Simulation summary

Crystal & Symmetry & Case & Theory & Remark & Formation energy (E$_{F}$ = E$_{g}$/2) [eV] \\
\hline
CaCu$_{2}$O$_{4}$ & I4$_{1}$/a & Fe incorporated on the Cu sublattice ($\mathrm{Fe_{Cu}}$), in equilibrium with the phases into which the crystal would decompose & r²SCAN with HSE06 band edges & - & -0.08 \\
K$_{2}$O$_{4}$U & I4/mmm & Co incorporated on the U sublattice ($\mathrm{Co_{U}}$), in the growth that favours it most & r²SCAN with HSE06 band edges & - & 2.14 \\
KHfS2F & P21/m & S on F's site, in the growth that favours it most & r²SCAN with HSE06 band edges & further charges may be stable & 0.89 \\
Bi7Ta3O18 & P1 & Ta on Bi's site, site 1a at 0.62 0.8 0.62, in the growth that favours it most & r²SCAN with HSE06 band edges & further charges may be stable & 0.49 \\